Computed values

| crystal | functional | result |
|---|---|---|
| one rhodium atom incorporated on the cobalt sublattice of CoSi2 at 1.9 Å below the Co/Si-terminated (110) face | rev-vdW-DF2 | vertical position of Rh above the clean surface's outermost atoms -1.82 Å; distance of Rh from the ideal lattice position 0.10 Å; shortest Rh–Si distance 2.41 Å; net charge on rhodium (Bader partitioning) -1.58 e; maximal displacement magnitude among host atoms 0.22 Å |
| Mo(111) with one top-layer Mo atom replaced by Rh | rev-vdW-DF2 | vertical position of Rh above the clean surface's outermost atoms 0.00 Å; distance of Rh from the ideal lattice position 0.00 Å; shortest Rh–Mo distance 2.48 Å; net charge on rhodium (Bader partitioning) -0.72 e; maximal displacement magnitude among host atoms 0.03 Å |